Calculations on the (101) surface of GeO2 (space group C2/c) with r²SCAN yield a surface energy of 0.79 J m-2.

Calculations on trigonal InGeAsO6 (space group P-31c, No. 163) with r2SCAN+rVV10 yield an elastic shear modulus of 102 GPa and an elastic modulus of 262 GPa.

Calculations on cubic actinium arsenide AcAs (space group Fm-3m, No. 225) with r2SCAN+rVV10 yield a magnetization M of 0.00 μB/atom.

Calculations on orthorhombic zirconium aluminum silicide ZrAlSi (space group Cmcm, No. 63) with r²SCAN yield a magnetization M of 0.00 μB/atom.

With HSE06, we obtain for BeSiN2 (space group Pmc21) a high-frequency dielectric constant of 4.23, a minimum optical phonon frequency at q = 0 of 271 cm-1 and a max. Gamma-point phonon frequency (incl. LO/TO splitting) of 1110 cm-1.

Calculations on Mn4FeGa3 (space group P4/mmm) with r²SCAN yield an average volume per atom of 13.5 Å^3/atom.

With r²SCAN, we obtain for the (11-1) surface of SnNb2O7 (space group C2/c) a surface energy of 1.01 J m-2.

With r2SCAN+rVV10, we obtain for tetragonal barium calcium yttrium fluoride BaCaY2F10 (space group I4/mmm, No. 139) a bulk elastic modulus of 98 GPa.